Calculated properties

We ran PBEsol+D3(BJ) on zinc-blende MgS and found that its polycrystalline longitudinal sound velocity is 6.247 km/s, its polycrystalline transverse sound velocity is 2.784 km/s and its Debye temperature derived from elastic moduli is 331.2 K. When A15 PtTi3 is calculated with MACE-MPA-0 (machine-learned potential), the polycrystalline longitudinal sound velocity is 5.625 km/s, the polycrystalline transverse sound velocity is 2.807 km/s and the Debye temperature derived from elastic moduli is 372.8 K. When ordered Cs0.5Rb0.5LiCdTe2 (C222, No. 21) is calculated with DFT (PBEsol), the polycrystalline longitudinal sound velocity is 2.674 km/s, the polycrystalline transverse sound velocity is 1.522 km/s and the Debye temperature derived from elastic moduli is 158.8 K. When FeCoPt6 (Fm-3m) is calculated with EAM (force field), the polycrystalline longitudinal sound velocity is 4.478 km/s, the polycrystalline transverse sound velocity is 2.033 km/s and the Debye temperature derived from elastic moduli is 283.7 K.